DFT results

| crystal | symmetry | case | functional | remark | result |
|---|---|---|---|---|---|
| Y6BiO12 | R-3, no. 148 | - | DFT-r2SCAN | - | mass per unit volume 5.86 g cm⁻³; ΔE vs. competing phases 19 meV atom⁻¹; cohesive energy (E_coh) 6.46 eV/atom; electronic DOS g(EF) 0.44 per eV per atom |
| ordered Sr1.25Ca0.75Si | Pm, no. 6 | - | HISS | - | computed Eg (HISS) 0.96 eV; computed Eg^dir − Eg (HISS) 0.00 eV |
| SrIn2As2 | P63/mmc | - | DFT-HSE06 | - | HSE06 hole complexity factor 2.3; smallest principal hole effective mass (HSE06) 0.04 m_0; largest eigenvalue of the HSE06 hole effective mass tensor 0.46 m_0; minimum vertical separation between the two highest valence bands near the VBM (HSE06) 0.91 eV; assured hole Fermi surface complexity factor (HSE06) 2.3; assured m*_DOS,h (HSE06) 0.17 m_0 |
| zircon-type ThSiO4 | - | - | DFT-HSE06 | - | ε∞ 3.36; lowest optical phonon frequency at Γ 123 1/cm; ω_max(Γ) with LO–TO splitting 1048 1/cm |
| α-BaZn2As2 | Pnma | - | DFT-r2SCAN | - | mass per unit volume 5.99 g cm⁻³; ΔE vs. competing phases -113 meV atom⁻¹; cohesive energy (E_coh) 2.98 eV/atom |
| Ruddlesden-Popper SrLa2Al2O7 | - | - | DFT-r2SCAN | - | ε∞ 4.06; lowest optical phonon frequency at Γ 96 1/cm; ω_max(Γ) with LO–TO splitting 807 1/cm |
| Ba3CdO | I4/mcm, no. 140 | (310) surface plane | r2SCAN+rVV10 | - | work function 2.45 eV |
| PtIn | P6/mmm | - | r2SCAN+rVV10 | - | atomic volume 20.3 Å3/atom |
| Lu8Y7GaO16(O2)8 | Cm, no. 8 | - | DFT-HSE06 | - | computed fundamental gap including spin–orbit effects 5.32 eV |
| ordered ZnBeTe1.9375Se0.0625 | Imm2, no. 44 | - | HSEsol | - | magnetic moment per atom 0.00 μB/atom |
| Pr2Pd2O7 | Fd-3m | - | DFT-HSE06 | 4f levels left out | computed band gap Eg 2.13 eV |
| K2SnP2 | Ibam, no. 72 | - | r2SCAN+rVV10 | - | mass per unit volume 2.79 g cm⁻³; ΔE vs. competing phases 37 meV atom⁻¹; cohesive energy (E_coh) 2.96 eV/atom |
| AgZnGaSe3 | C222, no. 21 | - | derived from HSE06, and from the study of doping limits (r2SCAN+rVV10, against HSE06's band edges) | - | energy difference between the n-type and p-type doping limits 0.58 eV |
| Ni15Cu4Ga | P4/mmm, no. 123 | - | DFT-r2SCAN | - | bulk modulus B 205 GPa |
| Mg2Ge3O8 | P4_332, no. 212 | V_Ge⁰ defect, at the Ge-rich extreme | DFT-r2SCAN | - | formation energy E_f 9.69 eV |
| Sr5Bi2O2 | P4/mmm | - | DFT-HSE06 | - | atomic volume 28.9 Å3/atom |